With HSE06 ΔSCF on r2SCAN+rVV10 geometries, we obtain for a Cl atom (in Cl2Si; bonded to Si, and to Al of the surface; Cl-Si 2.17 Å, Cl-surface Al 2.39 Å) of the adsorbed product of the step SiCl3* → SiCl2* + Cl* (earlier: Si2Cl6 dissociates at its bond to SiCl3; SiCl3 = trichlorosilyl) on bare (0001) surface of α-Al$_2$O$_3$ (coverage 0.73 per nm²) (remark: not checked against measurements; the product may have lower forms) a Cl 2p3/2 binding energy shift relative to Cl bonded to Si in gas-phase Si$_2$Cl$_6$ of -0.49 eV.

With PBEsol ΔSCF on r2SCAN+rVV10 geometries, we obtain for a Cl atom (bonded to Al) of intact adsorbed AlCl3 on fluorinated monoclinic HfO$_2$(001) with 7.6 × 10¹⁴ bridging F atoms/cm² (coverage 0.95 per nm²) (remark: not checked against measurements; one of several forms of this termination; the surface is metastable, as it has a lower form) a Cl 2p3/2 binding energy shift relative to Cl bonded to Al in gas-phase AlCl$_3$ of -1.99 eV.